| formula | system | theory | remark | result |
|---|---|---|---|---|
| amorphous InZnO_x (In/Zn = 1/1) | In atom (bonded to 6 O; 2.57 Å from the defect) at interstitial H (charge -1; as a hydroxyl; nearest metals In at 2.6 Å, In at 2.6 Å, Zn at 2.7 Å, In at 2.7 Å and In at 2.9 Å) | r²SCAN | such values missed their lab check, which had only other elements; a learned potential made the glass; it may ionize in a larger cell; metals trap two of the electrons, and in HSE06 such forms are almost never as stable as charge +1 | ¹¹⁵In quadrupole coupling C_Q (eQV_zz/h) 250 MHz; η (EFG) 0.67 |
| a-InGaZnO4 cooled at a rate of 270 × 10¹² K/s | Zn atom (bonded to 4 O; 3.99 Å from the defect) at an O vacancy (charge 0; the missing O was bonded to 1 In and 2 Ga; nearest metals Ga at 1.4 Å, Ga at 1.5 Å, In at 2.3 Å, In at 3.3 Å and In at 3.7 Å) | HSE06 on r2SCAN geometries | such values missed their lab check; a learned potential made the glass; includes a lasting rearrangement of the glass | ⁶⁷Zn NQCC (C_Q) 34.4 MHz |
| interstitial H near the interface of amorphous SiO2 on amorphous InGaZnO4 | 5.7 Å into the amorphous SiO2 from interface 1, bonded to 1 O at charge +1, bonded to 1 Si at charge -1 | TASK | one site in one model; a metastable level in HSE06; includes a wider rearrangement of the stack; its depth differs with its charge; the same calculation in HSE06 missed its lab check | Fermi level above the amorphous InGaZnO4 VBM at which charge states 0 and -1 have equal formation energy 1.87 eV |
| N on O's site in amorphous In-Ga oxide (In:Ga = 1:1) | at an O site originally bonded to In at 2.05 Å, In at 2.06 Å, In at 2.09 Å | HISS | a learned potential made the glass; not checked against measurements, and a related check on crystals missed; one site in one model | charge-state transition level (+/-) under the CBM 0.80 eV; charge-state transition level (+/-) referenced to the VBM 2.70 eV |
| α-Ge | S at a substitutional site (S(Ge)), q = +1, 1 unpaired spin, defect density 1e20 cm⁻³, without phonon-carrier scattering | HSE06 (partly with r2SCAN force constants) + T-matrix and Boltzmann transport | the same calculation in r2SCAN missed its lab check on dopants that give free carriers; leaves out scattering by the defect's spin or reorientation; from a small supercell, whose images affect the defect strongly | lattice thermal conductivity (LTC) at T = 200 K 44.4 W/mK; lattice thermal conductivity (LTC) at T = 400 K 26.9 W/mK; lattice thermal conductivity (LTC) at T = 600 K 19.6 W/mK |
| t-ZrO2 (101) slab in vacuum (P42/nmc, 6 cation layers) | indices w.r.t. 3.6×3.6×5.2 Å cell, 1×2 in-plane repeat, clean | r2SCAN+rVV10 | not checked against measurements | surface energy γ (mean of both faces) 1.44 J/m²; excess energy over the monoclinic bulk crystal (space group P21/c) 402.5 meV per cation; parent-crystal ΔE vs. bulk monoclinic (P21/c) 60.9 meV per cation; abs(E_vac(top face) − E_vac(bottom face)) 0.00 eV |
| bare Ru(0001) surface | (cyclopentadienyl)tris(dimethylamido)hafnium adsorbed on a full inhibitor layer of isopropanol (bound by iPrOH → C3H7O* + ½ H2; 3.8 per nm²), A = 1.57 nm² per cell | rev-vdW-DF2//r2SCAN+rVV10 | not checked against measurements | molecular ΔE_ads (negative for binding) -0.54 eV |
| gaseous B(OEt)2 | name: diethoxoboron | CCSD(T)//ωB97X-D3(BJ) | not checked against measurements | VIE 7.78 eV; IP_ad 5.74 eV; EA_v 0.07 eV; adiabatic electron affinity (AEA) 0.55 eV; anion VDE 0.90 eV |
| gas-phase dissociation Zr(CH2SiMe3)Cl3⁻ → ZrCl3 + CH2SiMe3⁻ | - | ωB97M-V//ωB97X-D3(BJ) | not checked against measurements | 0 K dissociation energy 3.62 eV |
| gaseous SnCl2(OMe)⁻ | singlet, anion of: dichloro(methoxo)tin | ωB97X-D3(BJ) | - | zero-point vibrational energy 1.174 eV; lowest harmonic vibrational frequency 58 cm⁻¹; highest harmonic frequency 3045 cm⁻¹ |
| sapphire (Al2O3) | Al-site Rh (Rh(Al)), in the q = 0 charge state | r²SCAN | such values missed their lab check | initial-state O 1s core-level binding energy shift relative to the pristine crystal, averaged over 3 atoms at 2.0 Å from the defect center (lower value of 2 inequivalent site types at that distance) 0.20 eV; initial-state O 1s core-level binding energy shift relative to the pristine crystal, averaged over 3 atoms at 2.0 Å from the defect center (higher value of 2 inequivalent site types at that distance) 0.56 eV; O 1s binding-energy shift from the defect-free crystal in the initial-state approximation (average of 3 atoms 3.2 Å from the defect center) 0.00 eV |
| reaction SiF* → F* + Si* on Ru/Si-terminated CsCl-type RuSi(110) | - | harmonic transition-state theory on rev-vdW-DF2 | this method missed its lab check on barriers | log10 of the forward rate constant in s⁻¹ at 200 °C 1.5; log10 of the forward rate constant in s⁻¹ at 300 °C 3.4; log10 of the forward rate constant in s⁻¹ at 400 °C 4.7; base-10 logarithm of the per-site reverse rate constant in s⁻¹ at 300 °C and unit coverages 11.4 |
| amorphous In-Ga-Zn oxide (In:Ga:Zn = 1:1:2) | O atom (bonded to 2 Ga and 1 Zn; 2.77 Å from the defect) at interstitial H (charge -1; as H on metal; nearest metals Zn at 1.6 Å, Zn at 1.9 Å, Zn at 2.6 Å, Ga at 2.8 Å and Zn at 3.2 Å) | r²SCAN | such values missed their lab check; a learned potential made the glass; usually not the lowest form at this charge | ¹⁷O quadrupolar coupling constant C_Q -4.38 MHz; η (EFG) 0.63 |
| zinc blende AlN with Zn on 4.17% of the cation sites and V on 2.08% of the cation sites | stress-free, one quasi-random Al45Zn2VN48 cell | r2SCAN+rVV10 | not checked against measurements | energy referenced to the wurtzite polymorph 54.2 meV per formula unit |
| α-cristobalite SiO2(101) with 4.9 single silanols per nm² | etch step (*O)3SiF + HF(g) → (*O)2SiF2 + *OH (HF breaking the Si-O back bond), 1.63 nm² cell | transition-state theory on RPBE//r2SCAN+rVV10 | r2SCAN+rVV10 missed its lab check on barriers | log10 of the rate per vacant site in s⁻¹ for barrier crossing from the gas phase, 1 Torr and 25 °C -17.9; log10 of the rate per vacant site in s⁻¹ for barrier crossing from the gas phase, 1 Torr and 250 °C -9.2; log10 of the rate per vacant site in s⁻¹ for barrier crossing from the gas phase, 1 Torr and 600 °C -4.4; log10 k_ads→TS (s⁻¹) at 25 °C, adsorbed state as reactant -13.4; log10 k_ads→TS (s⁻¹) at 250 °C, adsorbed state as reactant -2.4; log10 k_ads→TS (s⁻¹) at 600 °C, adsorbed state as reactant 3.4 |
| bare W(110) surface | isopropoxodimethylaluminium adsorbed, A = 1.13 nm² per cell | transition-state theory on rev-vdW-DF2//r2SCAN+rVV10 | this method missed its lab check on desorption | Arrhenius parameter E_a of molecular desorption at 250 °C 2.53 eV; log10 of the molecular desorption rate constant in s⁻¹ at 150 °C -10.2; log10 of the molecular desorption rate constant in s⁻¹ at 250 °C -4.4; log10 of the molecular desorption rate constant in s⁻¹ at 350 °C -0.5; log10 of the molecular desorption rate constant in s⁻¹ at 450 °C 2.3 |
| gaseous ZrFCl3 | name: trichlorofluorozirconium | CCSD(T)//ωB97X-D3(BJ) | - | VIE 12.10 eV |
| amorphous Si3N4 with 4.3 NH2 and 4.3 NH per nm² | reaction N-H* + MoCl5 → N-MoCl4* + HCl at a full inhibitor layer of methanesulfonic acid (bound by MeSO3H + NH2* → CH3SO3* + NH3; 3.4 per nm²), 1.16 nm² cell, gas at 10 Pa | transition-state theory on optB88-vdW//r2SCAN+rVV10 | not checked against measurements; an unconfirmed saddle; its edge-sharing tetrahedra may be unusually reactive; one patch of a glass that a learned potential made; the slab has a lower form; with estimated vibrations | log10 of the net rate per site in s⁻¹ at 250 °C, ignoring competing reactions -14.5; log10 of the net rate per site in s⁻¹ at 400 °C, ignoring competing reactions -11.7; log10 of the net rate per site in s⁻¹ at 550 °C, ignoring competing reactions -9.9 |
| interstitial H in the Mo(110) subsurface | 14.3 H/nm² adlayer (8 per cell), weakest-bound atom placed in its most stable position 2.15 to 4.3 Å beneath the surface, all others adsorbed | rev-vdW-DF2 | - | Δz of H from the topmost clean-surface atoms (positive outward) -3.77 Å; distance between H and the closest Mo atom 1.84 Å; distance d_H–H to the nearest neighbouring H of the overlayer 4.97 Å; Bader charge on H -0.48 e |
| free-standing (-111) slab of monoclinic (P21/c) Hf0.5Zr0.5O2 with 2 cation layers | interleaved Hf and Zr planes, each face modified by 4 replacement(s) of one O with 2 F per 44 Å² cell | PBEsol on r2SCAN+rVV10 geometries | not checked against measurements; it may have no barrier to the lower form; only metastable | surface energy γ (mean of both faces, relative to the crystal and free HF and H2O at 0 K) -0.82 J/m²; relative energy ΔE with the bulk m-phase (P21/c) and isolated HF and H2O at 0 K as reference states -563.5 meV per cation; total-energy change per oxygen atom of the bare film replaced by 2 F, with uptake of HF and release of H2O (exothermic if negative) -1.317 eV; abs(E_vac(top face) − E_vac(bottom face)) 0.50 eV |
| hydroxylated monoclinic HfO2(-111), with 2.3 terminal OH and 2.3 bridging OH per nm² | C atom (in C9H21HfO3; bonded to 3 H and C; one of 6 alike) of the adsorbed product of the step O-H* + Hf(OiPr)4 → O-Hf(OiPr)3* + iPrOH, coverage 0.76 per nm² | HSE06 ΔSCF on r2SCAN+rVV10 geometries | not checked against measurements; the product may have lower forms | core-level C 1s binding-energy shift (relative to C bonded to 3 H and C in gaseous Hf(OiPr)4) -0.24 eV |
| amorphous In-Ga oxide (In:Ga = 1:5) | O atom (bonded to 1 In and 2 Ga at 1.83 to 2.10 Å), defect-free, quenched sample 2 | HSE06 on r2SCAN geometries | such values missed their lab check; a learned potential made the glass; the sign means little, as η is near 1 | ¹⁷O quadrupolar coupling constant C_Q 4.50 MHz |
| gas-phase abstraction from SiBr4 by SiCl3 to form SiBr3 and SiBrCl3 | - | r2SCAN-D4//ωB97X-D3(BJ) | - | molar reaction enthalpy Δ_rH at T = 298 K -15.9 kJ/mol |
| the gas-phase ion-pair formation e⁻ + POBr → PBr⁺ + O⁻ + e⁻ | - | B2GP-PLYP-D3(BJ)//ωB97X-D3(BJ) | not checked against measurements | 0 K thermochemical threshold energy 13.92 eV |